Simulation summary

HSE06 on r²SCAN geometries gives an O atom (bonded to 4 Zn; 3.09 Å from the defect) at interstitial H (charge -1; as H on metal; nearest metals Zn at 1.9 Å, In at 1.9 Å, Zn at 2.2 Å, Zn at 2.5 Å and Zn at 3.2 Å) in non-crystalline In–Ga–Zn oxide with [In]:[Ga]:[Zn] = 1:1:4 (remark: such values missed their lab check; a learned potential made the glass; usually not the lowest form at this charge; includes a lasting rearrangement of the glass) a NQCC C_Q for ¹⁷O of -2.83 MHz.

r2SCAN gives an O atom (bonded to 1 In and 3 Zn; 2.72 Å from the defect) at an O vacancy holding one H (charge -1; as H on metal; the missing O was bonded to 3 In and 2 Zn; nearest metals In at 1.8 Å, Zn at 2.1 Å, In at 2.3 Å, In at 2.8 Å and Zn at 2.9 Å) in a-InZnO (In:Zn = 1:2) (remark: such values missed their lab check; a learned potential made the glass; it may ionize in a larger cell; metals trap two of the electrons, and in HSE06 such forms are almost never as stable as charge +1; the sign means little, as η is near 1) a NQCC C_Q for ¹⁷O of -1.45 MHz and a quadrupolar asymmetry parameter ηQ of 0.95.

HSE06 on r²SCAN geometries predicts that an O atom (bonded to 2 Ga and 1 Zn at 1.80 to 1.96 Å) in a-GaZnO (Ga:Zn = 1:1) (pristine, quenched model 5) (remark: such values missed their lab check; a learned potential made the glass) has a NQCC C_Q for ¹⁷O of 5.11 MHz.

HSE06 on r²SCAN geometries gives an O atom (bonded to 4 In at 2.11 to 2.21 Å) in amorphous In2O3 (pristine, quenched model 5) (remark: such values missed their lab check; a learned potential made the glass) a NQCC C_Q for ¹⁷O of -1.68 MHz.

LAK on r²SCAN geometries predicts that an O atom (bonded to 2 In and 2 Ga; to 1 In and 2 Ga without the defect; 3.64 Å from the defect) at interstitial H (charge -1; as a hydroxyl; nearest metals Ga at 2.4 Å, In at 2.7 Å, In at 2.8 Å, Ga at 2.8 Å and In at 3.0 Å) in a-InGaO (In:Ga = 2:1) (remark: such values missed their lab check; a learned potential made the glass; it may ionize in a larger cell; metals trap two of the electrons, and in HSE06 such forms are almost never as stable as charge +1) has a NQCC C_Q for ¹⁷O of 3.47 MHz.

HSE06 on r²SCAN geometries gives an O atom (bonded to 3 Ga; 2.90 Å from the defect) at an O vacancy with one H 3.9 Å away (charge -1; as H on metal; the missing O was bonded to 2 Ga and 2 Zn; the metals nearest to the vacant site are Ga at 1.4 Å, Ga at 1.7 Å, Ga at 2.1 Å, Ga at 3.0 Å and Ga at 3.6 Å) in a-GaZnO (Ga:Zn = 5:1) (remark: such values missed their lab check; a learned potential made the glass; metals trap two of the electrons) a NQCC C_Q for ¹⁷O of 6.71 MHz.

HSE06 on r²SCAN geometries gives an O atom (bonded to 3 Ga; 3.73 Å from the defect) at an O vacancy (charge +2; the missing O was bonded to 4 Ga; nearest metals Ga at 2.2 Å, Ga at 2.3 Å, Ga at 3.1 Å, Ga at 3.1 Å and Ga at 3.1 Å) in a-InGaO (In:Ga = 1:5) (remark: such values missed their lab check; a learned potential made the glass; includes a lasting rearrangement of the glass) a NQCC C_Q for ¹⁷O of 5.01 MHz.

LAK on r²SCAN geometries predicts that an O atom (bonded to 4 In and 1 Zn; to 3 In and 1 Zn without the defect; 3.46 Å from the defect) at an O vacancy holding one H (charge -1; as H on metal; the missing O was bonded to 2 In and 2 Zn; nearest metals In at 1.4 Å, In at 2.3 Å, Zn at 2.4 Å, Zn at 3.1 Å and Zn at 3.1 Å) in non-crystalline In–Ga–Zn oxide with [In]:[Ga]:[Zn] = 2:1:3 (remark: such values missed their lab check; a learned potential made the glass; it may ionize in a larger cell; metals trap two of the electrons, and in HSE06 such forms are almost never as stable as charge +1) has a NQCC C_Q for ¹⁷O of 1.94 MHz.

LAK on r²SCAN geometries gives an O atom (bonded to 3 In; 3.17 Å from the defect) at an O vacancy (charge 0; the missing O was bonded to 3 In; nearest metals In at 1.6 Å, In at 1.7 Å, In at 2.0 Å and In at 3.8 Å) in amorphous In-Zn oxide (In:Zn = 5:1) (remark: such values missed their lab check; a learned potential made the glass) a NQCC C_Q for ¹⁷O of 3.30 MHz.

HSE06 on r²SCAN geometries gives an O atom (bonded to 1 In and 2 Ga; 3.22 Å from the defect) at an O vacancy holding one H (charge -1; as H on metal; the missing O was bonded to 3 Ga; nearest metals Ga at 1.6 Å, In at 2.2 Å, Ga at 2.3 Å, Ga at 2.9 Å and Ga at 3.4 Å) in a-InGaO (In:Ga = 1:2) (remark: such values missed their lab check; a learned potential made the glass; metals trap two of the electrons, and in HSE06 such forms are almost never as stable as charge +1) a NQCC C_Q for ¹⁷O of 4.34 MHz.

r2SCAN gives an O atom (bonded to 2 In, 1 Ga and 1 Zn; 3.75 Å from the defect) at an O vacancy (charge 0; the missing O was bonded to 2 In, 1 Ga and 1 Zn; nearest metals Ga at 2.2 Å, Zn at 2.2 Å, In at 2.3 Å, In at 2.6 Å and In at 3.0 Å) in non-crystalline In–Ga–Zn oxide with [In]:[Ga]:[Zn] = 2:1:1 (remark: such values missed their lab check; a learned potential made the glass; includes a lasting rearrangement of the glass) a NQCC C_Q for ¹⁷O of -2.08 MHz and a quadrupolar asymmetry parameter ηQ of 0.76.

HSE06 on r²SCAN geometries gives an O atom (bonded to 2 In, 1 Ga and 1 Zn; 2.93 Å from the defect) at an O vacancy with one H 3.0 Å away (charge -1; as H on metal; the missing O was bonded to 2 In and 1 Zn; the metals nearest to the vacant site are In at 1.4 Å, In at 2.4 Å, Zn at 2.6 Å, Ga at 3.1 Å and In at 3.7 Å) in underdense amorphous InGaZnO4 of density 4.75 g/cm³ (remark: such values missed their lab check; a learned potential made the glass; metals trap two of the electrons, and in HSE06 such forms are almost never as stable as charge +1) a NQCC C_Q for ¹⁷O of 3.44 MHz.